Simulation summary

Within r2SCAN+SOC, p-type transport in MgHgSn2As4 in No. 82 (remark: The undoped crystal's own electrons and holes change the coefficient by 10 μV/K or more up to 10¹⁸ per cm³ at 300 K, up to 10¹⁹ at 600 K and up to 10²⁰ at 900 K, and the second set's often at heavier doping and lower temperature too. Those values, of which some even have their sign reversed, hang on the gap, and on giving electrons and holes the same relaxation time. r2SCAN usually makes a gap too narrow. HSE06 gives these bands a gap of 0.41 eV) is found to have a S (600 K, doping 1e+18 cm⁻³) of -60 μV/K, a S (600 K, doping 1e+19 cm⁻³) of 255 μV/K, a S (600 K, doping 1e+20 cm⁻³) of 204 μV/K and a S (600 K, doping 1e+21 cm⁻³) of 86 μV/K. Na(CH4ON2)Cl·H2O in No. 5 was studied in r2SCAN+rVV10, where its upper bound on the polarization switching barrier equals 144 meV/atom, its upper limit on the depth of the polar energy well equals 144 meV/atom, its upper bound on the ideal switching field equals 277 MV/cm and its nonpolar reference energy per atom above the polar state equals 144 meV/atom. La3YO6 in No. 206 was studied in DFT (r2SCAN), where its low-frequency dielectric constant equals 16.4. Mg2HgTe3 in Cc was studied in HSE06+SOC, where its 900 K conductivity-to-relaxation-time ratio (undoped) equals 6.1e-05 ×10¹⁸ per Ω m s. Within hybrid DFT (HSE06), As 3d5/2 core-level photoemission in arsenic triselenide (As2Se3) in No. 12 is found to have a core-level binding energy referenced to the VBM of 41.37 eV. Holes in Bi3TaO7 in C2221 was studied in r2SCAN+SOC, where its S (300 K, doping 1e+18 cm⁻³) equals 699 μV/K, its S (300 K, doping 1e+19 cm⁻³) equals 501 μV/K, its S (300 K, doping 1e+20 cm⁻³) equals 306 μV/K and its S (300 K, doping 1e+21 cm⁻³) equals 125 μV/K. Within DFT (r2SCAN), MnCo2 in No. 164 is found to have a Mn phonon band center of 230 cm^-1 and a Co phonon band center of 204 cm^-1. Lu2Ru2O7 in Fd-3m was studied in PBEsol+U, where its wavenumber ν̃ of the most intense IR line equals 591 cm^-1, its integrated intensity of the strongest infrared absorption band equals 5132 km/mol, its summed IR intensity ΣI_IR equals 11122 km/mol and its highest polar longitudinal optical phonon frequency equals 701 cm^-1. Within PBEsol+SOC, Ba5Al5Sn in No. 187 is found to have a phonon energy ħω below which 50% of the resistivity ρ(77 K) arises of 9.0 meV. Within DFT (r2SCAN), Mg3Ti2Al18 in No. 227 is found to have an average on-site harmonic force constant for magnesium of 44 N/m, an average on-site harmonic force constant for titanium of 273 N/m and an average on-site harmonic force constant for aluminum of 100 N/m. Ca2Mn(PO4)2·2H2O in P-1 was studied in r2SCAN+U and HSE06, where its highest polar longitudinal optical phonon frequency equals 3295 cm^-1. WCo7 in No. 187 was studied in DFT (r2SCAN), where its per cent change in a-axis length for a unit-cell volume change of 1 per cent equals 0.30 and its percent change in lattice parameter c per 1% change in volume equals 0.41.